Zr3CN2 [P-3m1], neutral N interstitial, 36-atom cell, from the pure elements by PET-MAD-S 1.6 (machine-learned potential) -> formation energy 1.9 eV
hexagonal TiTaB4 [P6/mmm], neutral missing B atom, supercell size: 24 atoms, reference: pure elements by DFT-PBE (remark: doubtful: it includes the strain energy of another functional's geometry) -> formation energy 1.2 eV
LaCoSi [P4/nmm], neutral H interstitial, 24-atom cell, from the pure elements by MACE-MPA-0 (machine-learned potential) -> formation energy -1.0 eV
rhombohedral SrBa2P2O8 [R-3m], neutral He interstitial, supercell size: 26 atoms, reference: pure elements by SCAN (remark: doubtful: it includes the strain energy of another functional's geometry) -> formation energy 1.1 eV
tetragonal Ga3As2P [I-4m2], neutral missing Ga atom (next to 2 As and 2 P), supercell size: 30 atoms, reference: pure elements by PET-OMAD-S (machine-learned potential) -> formation energy 3.5 eV
rhombohedral GeSb2SeTe3 [R3m], neutral Sb interstitial, supercell size: 28 atoms, reference: pure elements by DFT-r2SCAN (remark: doubtful: it includes the strain energy of another functional's geometry) -> formation energy 1.0 eV
rhombohedral ordered CdSnS0.5Se1.5 [R3m], neutral missing Sn atom (next to 6 Se), supercell size: 32 atoms, reference: pure elements by DFT-PBE (remark: doubtful: it includes the strain energy of another functional's geometry) -> formation energy 0.0 eV
trigonal ordered HfS0.5Se1.5 [P3m1], neutral S antisite on the Hf site (next to 6 Se), supercell size: 24 atoms, reference: pure elements by DFT (LDA) (remark: doubtful: it includes the strain energy of another functional's geometry) -> formation energy 5.2 eV
trigonal Mg3H4O5 [P-3m1], neutral missing H atom (site 1 of 2), supercell size: 48 atoms, reference: pure elements by SevenNet-l3i5 (machine-learned potential) (remark: doubtful: it includes the strain energy of another functional's geometry) -> formation energy 2.5 eV
orthorhombic Al6P2AsSb3 [Pmm2], neutral missing P atom (site 2 of 2), supercell size: 48 atoms, reference: pure elements by PW91 (remark: doubtful: it includes the strain energy of another functional's geometry) -> formation energy 3.8 eV
triclinic ordered InTe0.5Se0.5 [P1], neutral missing Te atom (site 2 of 4), supercell size: 32 atoms, reference: pure elements by DFT (LDA) (remark: doubtful: it includes the strain energy of another functional's geometry) -> formation energy 1.5 eV
orthorhombic ordered Ta0.5Nb0.5N [Pmm2], neutral missing N atom (next to 2 Nb and 4 Ta), supercell size: 32 atoms, reference: pure elements by DFT-PBE -> formation energy 4.5 eV
C11b niobium disilicide [I4/mmm], neutral missing Nb atom, in the silicon-rich limit, using a cell of 27 atoms by DFT (LDA) -> formation energy 3.1 eV
MgCdSe2 [R3m], neutral Se-on-Mg antisite, 28-atom cell, from the pure elements by DFT-r2SCAN -> formation energy 4.6 eV
Ga5AlP3As3 [P1], neutral P vacancy (site 2 of 3), 36-atom cell, from the pure elements by r2SCAN+rVV10 (remark: doubtful: it includes the strain energy of another functional's geometry) -> formation energy 3.9 eV
Ga3AlAs4 [P1], neutral As vacancy (site 4 of 4), under +1% of biaxial strain in the (001) plane ({311} on the underlying cubic axes), 32-atom cell, from the pure elements by PET-OMat-S (machine-learned potential) -> formation energy 3.0 eV
tetragonal Tl2Pt [I4/mcm], neutral Tl interstitial, in the thallium-rich limit, using a cell of 24 atoms by DFT (LDA) (remark: doubtful: it includes the strain energy of another functional's geometry) -> formation energy 1.3 eV
orthorhombic NbTaO5 [Pmm2], neutral H interstitial, supercell size: 28 atoms, reference: pure elements by DFT-PBE -> formation energy 2.7 eV
TiSnSe4 [P-3m1], neutral Se vacancy (next to 3 Ti), 24-atom cell, from the pure elements by revTPSS (remark: doubtful: it includes the strain energy of another functional's geometry) -> formation energy 2.5 eV
orthorhombic Al2GaP2As [Imm2], neutral As antisite on the P site, supercell size: 30 atoms, reference: pure elements by DFT-PBE (remark: doubtful: it includes the strain energy of another functional's geometry) -> formation energy 0.4 eV
trigonal Sn3CGe2 [P3m1], neutral missing Sn atom (next to 1 C), supercell size: 24 atoms, reference: pure elements by PET-OMat-S (machine-learned potential) -> formation energy 2.1 eV
orthorhombic ordered Ge0.5Si0.5O2 [Cmmm], neutral O interstitial, biaxial ε_∥ = +2% on (001) ≡ {001}_tet, 24 atoms/cell, μ_i from the pure elements by SevenNet-l3i5 (machine-learned potential) -> formation energy 3.1 eV
trigonal ordered Hf0.75Zr0.25S2 [P-3m1], neutral missing S atom (site 3 of 4), supercell size: 36 atoms, reference: pure elements by rVV10 -> formation energy 4.1 eV
orthorhombic ordered Sc0.6In0.4N [Immm], neutral In antisite on the Sc site (site 2 of 2), supercell size: 30 atoms, reference: pure elements by SevenNet-l3i5 (machine-learned potential) -> formation energy 4.7 eV
GeBiSbTe4, neutral Ge vacancy in a sheet, 28-atom cell, from the pure elements by DFT-PBE (remark: doubtful: it includes the strain energy of another functional's geometry) -> formation energy 1.5 eV
rhombohedral Al2NP [R3m], neutral Al interstitial, supercell size: 28 atoms, reference: pure elements by DFT-PBEsol -> formation energy 1.8 eV
perovskite potassium trifluoromagnesate, neutral missing Mg atom, supercell size: 40 atoms, reference: pure elements by DFT (LDA) -> formation energy 13.5 eV
Hf2ZrC2N [P3m1], neutral C interstitial, under +2.4% of biaxial strain in the (0001) plane, 24-atom cell, from the pure elements by DFT-PBEsol (remark: doubtful: it includes the strain energy of another functional's geometry) -> formation energy 3.8 eV
hexagonal titanium(IV) oxide [P6422], neutral missing O atom, in the oxygen-rich limit, using a cell of 27 atoms by SevenNet-0 (machine-learned potential) -> formation energy 6.2 eV
Mg2ZnO3 [Immm], neutral O vacancy (site 2 of 2), under +1.5% of biaxial strain in the (001) plane ({110} on the underlying cubic axes), 30-atom cell, from the pure elements by MACE-MPA-0 (machine-learned potential) -> formation energy 5.9 eV
orthorhombic ordered Hf0.25Zr0.5Ti0.25O2 [C222], neutral missing O atom (next to 1 Ti and 2 Zr), supercell size: 36 atoms, reference: pure elements by DFT-PBEsol -> formation energy 6.0 eV
cubic germanium(IV) oxide [Pa-3], neutral O interstitial, in the oxygen-rich limit, using a cell of 24 atoms by LAK (remark: doubtful: it includes the strain energy of another functional's geometry) -> formation energy 4.8 eV